Computed values

According to HSE06, W₄B₃(110) surface (C2/m) (11.8 Å slab) has a work function of 3.94 eV. According to PBEsol, a (110) slab of MgZrNi₂ (roughly 9 angstroms thick) has a work function of 3.91 eV. According to r2SCAN, Mg₃IrCu(001) surface (Cmcm) (8.9 Å slab) has a work function of 3.86 eV. According to HSE06, CaRhNiSi₂(100) surface (I4̄m2) (4.0 Å slab) has a work function of 4.05 eV. At the PBEsol level, CaSc₄Pd₅(110) surface (P4/mmm) (4.7 Å slab) shows a work function of 3.29 eV. At the r2SCAN level, V₄AgS₈(001) surface (I4̄m2) (4.8 Å slab) shows a work function of 5.59 eV. At the PBEsol level, VCrFeSi(110) surface (F4̄3m) (4.0 Å slab) (remark: doubtful) shows a work function of 4.65 eV. According to r2SCAN, YAlSi(110) surface (I4₁md) (7.2 Å slab) has a work function of 3.90 eV. According to r2SCAN, CaZn₂Al₂(110) surface (P4/nmm) (8.3 Å slab) has a work function of 3.92 eV. According to r2SCAN+SOC, LaAgZn₂(110) surface (Fm3̄m) (4.8 Å slab) has a work function of 3.21 eV. According to PBEsol, Ti₂SnN(112̄0) surface (R3m) (4.6 Å slab) has a work function of 3.43 eV. At the PBEsol level, WAg(100) surface (Cmme) (4.7 Å slab) shows a work function of 4.33 eV. According to r2SCAN, Nb₅Mo₄Al(110) surface (P4/mmm) (4.6 Å slab) has a work function of 4.50 eV. According to optB88-vdW, Mg₄CuZn(100) surface (I422) (16.4 Å slab) has a work function of 3.78 eV. According to HSE06, Hf₂Ta₂NbC₅(110) surface (I4/mmm) (9.0 Å slab) has a work function of 3.37 eV. According to PBEsol, Y₂SiS(110) surface (I4₁/amd) (9.9 Å slab) has a work function of 3.74 eV.